DFT results

r2SCAN+rVV10 run on α-cristobalite SiO2(101) surface with 4.9 single silanol groups per nm², band of the bend of OH bonded to Si (the lower in wavenumber of 2 such; one mode per cell) at the reacting site before the step O-Ru(C5H5)* + H2O + H2O → O-Ru(OH)* + CpH + H2O (earlier: RuCp2 binds at O-H and loses Cp as CpH), 1.6 nm² surface cell (remark: such values missed their lab check in r2SCAN+rVV10) finished: harmonic wavenumber = 989 cm-1
rev-vdW-DF2 run on hydroxylated m-HfO2(-111) with 2.3 terminal and 2.3 bridging OH groups per nm², band of the bend of OH bonded to two Hf (the higher in wavenumber of 2 such; 2 modes per cell) at the reacting site before the step O-H* + SiCl4 → O-SiCl3* + HCl, 1.3 nm² surface cell (remark: such values missed their lab check in r2SCAN+rVV10) finished: harmonic wavenumber (intensity-weighted mean) = 1075 cm-1
r2SCAN+rVV10 run on β-Si3N4(0001) with 6.0 NH2 and 6.0 NH per nm², band of the rock of CH3 bonded to C (mixed with the rock of CH2 bonded to C and N; the lower in wavenumber of 2 such; one mode per cell) at the reacting site before the step N-Hf(NH2)(NEtMe)2* + NH3 → N-Hf(NH2)2(NEtMe)* + HNEtMe (earlier: Hf(NEtMe)4 binds at N-H and loses NEtMe as HNEtMe, then NH3 replaces the grafted group's NEtMe with NH2, releasing HNEtMe), 1.5 nm² cell (remark: such values missed their lab check in r2SCAN+rVV10) finished: harmonic wavenumber = 792 cm-1, harmonic wavenumber with D in place of H = 586 cm-1
rev-vdW-DF2 run on clean Mo(110) surface, band of the wag of CH2 bonded to three Mo (one mode per cell) at the reacting site after the step Me* → CH2* + H* (earlier: Me is adsorbed alone), 1.1 nm² surface cell (remark: such values missed their lab check in r2SCAN+rVV10; the product may have lower forms) finished: harmonic wavenumber = 639 cm-1
r2SCAN run on zinc-blende InP in F-43m, C on P's site next to C on P's site, charge +2, Cs symmetry, local vibrational mode: the 3rd highest of 5, in a phonon gap (remark: its lab check passed, but had no case like this; less sure, as it changed much with one k-point) finished: harmonic wavenumber = 219 cm-1, harmonic wavenumber (¹³C in place of ¹²C at both of the defect's C) = 211 cm-1
RPBE at r2SCAN's lattice run on m-ZrO2, Si–O defect pair (Si_Zr–O_i), charge -2, at a 3-fold site of O, C1 symmetry, local vibrational mode: the 2nd highest of 3 (remark: its lab check passed, but had no case like this) finished: harmonic wavenumber (72-site cell, one k-point) = 897 cm-1
r2SCAN+rVV10 run on clean p(2×2)-reconstructed Ge(100) surface with asymmetric dimers, band of the scissor of CH2 bonded to C and N (mixed with the antisymmetric deformation of CH3 bonded to N; antisymmetric deformation of CH3 bonded to C; 4 modes per cell) at the reacting site after the step Hf(NEtMe)4 → Hf(NEtMe)3* + NEtMe*, 1.3 nm² surface cell (remark: the product may have lower forms) finished: harmonic wavenumber (intensity-weighted mean) = 1475 cm-1, harmonic wavenumber with D in place of H = 1080 cm-1
r2SCAN+rVV10 run on InGaZnO4 (amorphous, surface OH: 6.9 nm⁻²), band of the bend of OH bonded to Al, Ga and In (the lower in wavenumber of 2 such; one mode per cell) at the reacting site after the step O-H* + O-AlMe2* → (O)2AlMe* + CH4 (earlier: AlMe3 monomer binds at O-H and loses Me as CH4), 1.2 nm² surface cell (remark: such values missed their lab check in r2SCAN+rVV10; one small patch, and a learned potential made the glass; noisy force constants; the product may have lower forms) finished: harmonic wavenumber = 926 cm-1, harmonic wavenumber with D in place of H = 674 cm-1
RPBE at r2SCAN's lattice run on 4H-SiC in P6_3mc, Si–vacancy defect pair (Si_C–V_C), 4H polytype, charge -1, C1 symmetry, local vibrational mode: the highest of 2, mainly a stretch of Si-Si, in a phonon gap (remark: its lab check passed, but had no case like this) finished: harmonic wavenumber = 648 cm-1
r2SCAN run on α-Al2O3 in R-3c, C–Si defect pair (C_O–Si_Al), charge +2, C1 symmetry, local vibrational mode: the only one, shared by the defect's C and Si (remark: its lab check passed, but had no case like this) finished: harmonic wavenumber = 932 cm-1, harmonic wavenumber (80-site cell, one k-point) = 947 cm-1, harmonic wavenumber (¹³C in place of ¹²C at the defect's C) = 909 cm-1, harmonic wavenumber (³⁰Si in place of ²⁸Si at the defect's Si) = 927 cm-1
rev-vdW-DF2 run on clean Ru(0001) surface, band of the symmetric Ru-C stretch of C bonded to two C and three Ru (mixed with the Ru-C stretch of CH bonded to two C and Ru; one mode per cell) at the reacting site after the step C5H5* → C5H4* + H* (earlier: Cp is adsorbed alone), 1.0 nm² surface cell (remark: such values missed their lab check in r2SCAN+rVV10; the product may have lower forms) finished: harmonic wavenumber = 406 cm-1
PBEsol run on Si(001)-(2×1):H surface (termination intact outside the sites involved), band of the symmetric Ge-H stretch of GeH3 bonded to Ge (one mode per cell) at the reacting site after the step Ge2H6(g) → Ge2H5* + H* (at the two atoms of one dimer (bare Si and bare Si)), 2.4 nm² surface cell (remark: the product may have lower forms) finished: harmonic wavenumber = 2057 cm-1